Compound, Space group, Method, Result
cubic W7Mo, "Im-3m, cubic", r2SCAN, shear modulus 156 GPa; Young's modulus 401 GPa
tetragonal TiV3, "P4/nmm, tetragonal", PBEsol, shear modulus 26 GPa; Young's modulus 74 GPa
monoclinic HfB2O5, "P21/c, monoclinic", r2SCAN, shear modulus 147 GPa; Young's modulus 367 GPa
orthorhombic Tb2Mg3Co2, "Cmmm, orthorhombic", r2SCAN, shear modulus 28 GPa; Young's modulus 72 GPa
monoclinic ZrTe3 (zirconium tritelluride), "P21/m, monoclinic", r2SCAN+rVV10, shear modulus 19 GPa; Young's modulus 48 GPa
monoclinic ZrTiS6, "Pm, monoclinic", r2SCAN+rVV10, shear modulus 26 GPa; Young's modulus 66 GPa
hexagonal Zr3GaC2, "P63/mmc, hexagonal", r2SCAN, shear modulus 113 GPa; Young's modulus 272 GPa
orthorhombic CaB2C6, "Amm2, orthorhombic", r2SCAN+rVV10, shear modulus 85 GPa; Young's modulus 213 GPa
monoclinic Sr3TeO6 (strontium orthotellurate), "P21/c, monoclinic", r2SCAN, shear modulus 54 GPa; Young's modulus 140 GPa
tetragonal Cd4BeSe5, "I-4, tetragonal", r2SCAN+rVV10, shear modulus 19 GPa; Young's modulus 53 GPa
trigonal PrHfSbO6, "P312, trigonal", r2SCAN, shear modulus 64 GPa; Young's modulus 168 GPa
hexagonal Ba2Ge5Si3O18, "P-6, hexagonal", r2SCAN, shear modulus 61 GPa; Young's modulus 157 GPa
orthorhombic Ba2Si (dibarium silicide), "Pnma, orthorhombic", r2SCAN, shear modulus 13 GPa; Young's modulus 33 GPa
tetragonal Pb2GeO4 (lead orthogermanate), "P42/mbc, tetragonal", r2SCAN, shear modulus 20 GPa; Young's modulus 55 GPa
monoclinic WGeAs, "C2/m, monoclinic", r2SCAN, shear modulus 114 GPa
tetragonal SrCu9Ge4, "I4/mcm, tetragonal", r2SCAN, shear modulus 59 GPa; Young's modulus 152 GPa